At the HSE06+SOC level, electrons in tetragonal ZrP2S6 (space group P42/m, tetragonal) shows a highest power factor normalised by the relaxation time at 300 K of 3.9 ×10¹⁰ W/(m K² s). According to r²SCAN+SOC, holes in trigonal W3MoTe6Se2 (space group P3m1, trigonal) (remark: The undoped crystal's own electrons and holes change the coefficient by 10 μV/K or more up to 10¹⁹ per cm³ at 300 K, up to 10¹⁹ at 600 K and up to 10²⁰ at 900 K, and the second set's often at heavier doping and lower temperature too. Those values, of which some even have their sign reversed, hang on the gap, and on giving electrons and holes the same relaxation time. r2SCAN usually makes a gap too narrow. HSE06 gives these bands a gap of 0.30 eV) has a maximum power factor divided by relaxation time at 600 K with a Seebeck coefficient magnitude of at least 100 μV/K of 5.6 ×10¹⁰ W/(m K² s). At the r²SCAN+SOC level, holes in monoclinic Li2B6O9F2 (space group Cc, monoclinic) (remark: The holes are so heavy that they may hop rather than move in bands, which the calculation assumes) shows a highest power factor normalised by the relaxation time at 300 K of 6.8 ×10¹⁰ W/(m K² s), a highest power factor normalised by the relaxation time at 600 K of 6.8 ×10¹⁰ W/(m K² s) and a highest power factor normalised by the relaxation time at 900 K of 6.2 ×10¹⁰ W/(m K² s). At the r²SCAN+SOC level, holes in orthorhombic BaSi2O5 (barium disilicate) (space group Pnma, orthorhombic) (remark: The holes are so heavy that they may hop rather than move in bands, which the calculation assumes) shows a highest power factor normalised by the relaxation time at 300 K of 7.0 ×10¹⁰ W/(m K² s). At the HSE06+SOC level, holes in Bi2TeI (space group R-3m) shows a highest power factor normalised by the relaxation time at 300 K of 5.0 ×10¹⁰ W/(m K² s), a highest power factor normalised by the relaxation time at 600 K of 4.4 ×10¹⁰ W/(m K² s) and a highest power factor normalised by the relaxation time at 900 K of 3.9 ×10¹⁰ W/(m K² s). According to r²SCAN+SOC, electrons in Nb4AlC3 (space group P63/mmc) (remark: The undoped crystal's own electrons and holes change the coefficient by 10 μV/K or more up to 10²⁰ per cm³ at 300 K, up to 10²¹ at 600 K and up to 10²¹ at 900 K, and the second set's often at heavier doping and lower temperature too. Those values hang on the overlap, and on giving electrons and holes the same relaxation time. r2SCAN can close a real gap. HSE06 gives these bands no gap) has a highest power factor normalised by the relaxation time at 300 K of 3.7 ×10¹⁰ W/(m K² s), a highest power factor normalised by the relaxation time at 600 K of 15 ×10¹⁰ W/(m K² s) and a highest power factor normalised by the relaxation time at 900 K of 28 ×10¹⁰ W/(m K² s). At the r²SCAN+SOC level, holes in rhombohedral ordered Ga1.5Al0.5O3 (space group R-3, rhombohedral) shows a highest power factor normalised by the relaxation time at 600 K of 43 ×10¹⁰ W/(m K² s) and a highest power factor normalised by the relaxation time at 900 K of 48 ×10¹⁰ W/(m K² s). According to r²SCAN+SOC, electrons in Sr4Nb2O9 (space group P63/m) has a highest power factor normalised by the relaxation time at 600 K of 7.9 ×10¹⁰ W/(m K² s) and a highest power factor normalised by the relaxation time at 900 K of 7.6 ×10¹⁰ W/(m K² s). At the r²SCAN+SOC level, holes in CaZr4O9 (space group C2/m) shows a maximum power factor divided by relaxation time at 300 K with a Seebeck coefficient magnitude of at least 100 μV/K of 2.1 ×10¹⁰ W/(m K² s). According to HSE06+SOC, electrons in hexagonal lanthanum trichloride has a highest power factor normalised by the relaxation time at 300 K of 4.1 ×10¹⁰ W/(m K² s), a highest power factor normalised by the relaxation time at 600 K of 9.7 ×10¹⁰ W/(m K² s) and a highest power factor normalised by the relaxation time at 900 K of 16 ×10¹⁰ W/(m K² s). According to HSE06+SOC, holes in trigonal CdO (cadmium monoxide) (space group P3m1, trigonal) has a maximum power factor divided by relaxation time at 300 K with a Seebeck coefficient magnitude of at least 100 μV/K of 9.0 ×10¹⁰ W/(m K² s). According to HSE06+SOC, holes in As2SeS2 (space group P21/c) has a highest power factor normalised by the relaxation time at 900 K of 36 ×10¹⁰ W/(m K² s). According to HSE06+SOC, holes in hexagonal K2TiF6 (potassium hexafluorotitanate(IV)) (space group P63mc, hexagonal) (remark: The holes are so heavy that they may hop rather than move in bands, which the calculation assumes) has a highest power factor normalised by the relaxation time at 300 K of 11 ×10¹⁰ W/(m K² s), a highest power factor normalised by the relaxation time at 600 K of 12 ×10¹⁰ W/(m K² s) and a highest power factor normalised by the relaxation time at 900 K of 12 ×10¹⁰ W/(m K² s). According to r²SCAN+SOC, electrons in hexagonal AgAuIn2O4 (space group P-6m2, hexagonal) (remark: The undoped crystal's own electrons and holes change the coefficient by 10 μV/K or more up to 10²⁰ per cm³ at 300 K, up to 10²⁰ at 600 K and up to 10²⁰ at 900 K, and the second set's often at heavier doping and lower temperature too. Those values, of which some even have their sign reversed, hang on the overlap, and on giving electrons and holes the same relaxation time. r2SCAN can close a real gap. HSE06 gives these bands a gap of 0.59 eV) has a highest power factor normalised by the relaxation time at 900 K of 5.1 ×10¹⁰ W/(m K² s). According to HSE06+SOC, holes in monoclinic Ba5Ta2O9(O2) (space group C2/c, monoclinic) has a highest power factor normalised by the relaxation time at 300 K of 5.3 ×10¹⁰ W/(m K² s), a highest power factor normalised by the relaxation time at 600 K of 6.3 ×10¹⁰ W/(m K² s) and a highest power factor normalised by the relaxation time at 900 K of 5.5 ×10¹⁰ W/(m K² s). At the HSE06+SOC level, holes in monoclinic LaTa3O9 (space group P21/m, monoclinic) shows a highest power factor normalised by the relaxation time at 600 K of 20 ×10¹⁰ W/(m K² s) and a highest power factor normalised by the relaxation time at 900 K of 20 ×10¹⁰ W/(m K² s).